Calculated properties

HfRhGe(10-10) surface (space group P-62m), 11.3 Å film by hybrid DFT (HSE06) (remark: doubtful: it includes the strain energy of another functional's geometry) → γ_surf 2.46 J m-2
CaLa4Zn5 (space group P4/mmm), (101) surface, 10.8 Å film by r2SCAN+rVV10 → γ_surf 1.22 J m-2
LiMnIrO6 (space group P312), (11-20) surface, 5.0 Å film by PET-OMat-S (machine-learned potential) → γ_surf 0.72 J m-2
BaCoRhGe2(100) surface (space group I-4m2), 6.1 Å film by DFT (r2SCAN) → γ_surf 1.20 J m-2
LaIrGe(001) surface (space group P2_13), 6.5 Å film by DFT (PBEsol) → γ_surf 1.32 J m-2
HfTiN (space group C2/m), (001) surface, 9.7 Å film by hybrid DFT (HSE06) (remark: doubtful: it includes the strain energy of another functional's geometry) → γ_surf 1.92 J m-2
Mg3RuRh2Sn3(10-10) surface (space group P-62m), 19.5 Å film by DFT (PBEsol) → γ_surf 1.38 J m-2
ZrTiPd2(110) surface (space group P4/mmm), 13.0 Å film by SevenNet-l3i5 (machine-learned potential) → γ_surf 1.09 J m-2